We ran RPBE ΔSCF on r²SCAN+rVV10 geometries on a surface Ta atom (bonded to 5 N, and to O of the adsorbate; 0.6 Å below the adsorbate-free surface's top heavy atom) beside intact adsorbed MeOH on clean, distorted cubic TaN(100) surface (coverage 0.65 per nm²) (remark: its lab check passed, but had no case like this; the thin slab distorts; the surface is metastable, as it has a lower form; the slab is probably too thin, so it may be 0.4 eV off; its calibration, in a metal, may not carry over) and found that its Fermi-referenced Ta 4f7/2 XPS binding energy calibrated to a single measured peak is 23.80 eV.